Simulation summary

At the MACE-MPA-0 (machine-learned potential) level, trigonal Ca2 Cu1 Ge1 Ni3 Si1 (P3m1, No. 156) shows an E_f of -0.45 eV/atom.

At the TM level, cubic Sc-Ni-Cd compound ScNi2Cd (Fm-3m, No. 225) shows an E_f of -0.27 eV/atom.

At the LDA level, W5Ag3 (C2/m) (remark: doubtful: it includes the strain energy of another functional's geometry) shows an E_f of 0.63 eV/atom.

According to MACE-MPA-0 (machine-learned potential), hexagonal Ge1 Pd3 Si1 Ti1 (P-6m2, No. 187) has an E_f of -0.43 eV/atom.

According to LDA, monoclinic Hf-Co-Al compound Hf2CoAl4 (Cm, No. 8) (remark: doubtful: it includes the strain energy of another functional's geometry) has an E_f of -0.30 eV/atom.

At the LDA level, rhombohedral Nb-Ni compound NbNi4 (R-3m, No. 166) (remark: doubtful: it includes the strain energy of another functional's geometry) shows an E_f of 0.16 eV/atom.

According to SevenNet-0 (machine-learned potential), monoclinic Ru-Ni compound Ru2Ni (C2/m, No. 12) has an E_f of 0.12 eV/atom.

According to HSE06, trigonal Fr3 H1 I2 (P-3m1, No. 164) has an E_f of -1.13 eV/atom.

According to r2SCAN, orthorhombic Ca2 La1 Pd1 Pt2 Sn3 (Amm2, No. 38) has an E_f of -0.98 eV/atom.

According to LDA, monoclinic mercury manganese chloride HgMnCl6 (C2/m, No. 12) (remark: doubtful: it includes the strain energy of another functional's geometry) has an E_f of -1.00 eV/atom.

At the PBEsol level, rhombohedral hafnium aluminum carbide HfAl4C5 (R-3m, No. 166) shows an E_f of 0.22 eV/atom.

According to r2SCAN, orthorhombic indium yttrium oxide InYO2 (Pmmm, No. 47) has an E_f of -2.26 eV/atom.

According to LDA, monoclinic tin molybdenum sulfide SnMo2S8 (C2/m, No. 12) (remark: doubtful: it includes the strain energy of another functional's geometry) has an E_f of -0.43 eV/atom.

According to WC, cubic Sr-Au-Sn compound Sr2Au6Sn (Fm-3m, No. 225) (remark: doubtful: it includes the strain energy of another functional's geometry) has an E_f of -0.52 eV/atom.

At the BLYP level, tetragonal Pt-Cu compound PtCu5 (P4/mmm, No. 123) (remark: doubtful: it includes the strain energy of another functional's geometry) shows an E_f of 0.01 eV/atom.

At the r²SCAN+D3(BJ) level, triclinic C11H17NS3 (P1, No. 1) shows an E_f of -0.12 eV/atom.

At the r2SCAN level, orthorhombic scandium gallium antimonide Sc2GaSb (Cmcm, No. 63) shows an E_f of -0.89 eV/atom.

According to r2SCAN, cubic Hf-Fe compound HfFe5 (F-43m, No. 216) has an E_f of -0.13 eV/atom.

At the PBEsol+D3 level, orthorhombic tin aluminum oxide SnAl2O4 (Cmcm, No. 63) (remark: doubtful: it includes the strain energy of another functional's geometry) shows an E_f of -2.32 eV/atom.

At the PET-OMAD-S (machine-learned potential) level, orthorhombic Cd1 Cu3 S3 Se1 (Pmm2, No. 25) shows an E_f of -0.26 eV/atom.

According to PBEsol, tetragonal V-W compound VW2 (I4/mmm, No. 139) has an E_f of -0.10 eV/atom.

According to r²SCAN-L, hexagonal Pd2Ge (remark: doubtful: it includes the strain energy of another functional's geometry) has an E_f of -0.46 eV/atom.

At the optB88-vdW level, tetragonal Sc-Hf-Cd compound Sc4HfCd5 (P4/mmm, No. 123) (remark: doubtful: it includes the strain energy of another functional's geometry) shows an E_f of -0.29 eV/atom.

At the LDA level, ZrTi5C4 (P3m1) shows an E_f of -0.74 eV/atom.